Computed values

Q: What does r²SCAN+rVV10 give for tetragonal Ni2Cu4InSb (P-4m2, no. 115)?
A: The formation energy per atom is 0.0 eV atom⁻¹.

Task: estimate the PBEsol result for hexagonal PtAg (P-6m2, no. 187).
Answer: formation energy per atom 0.0 eV atom⁻¹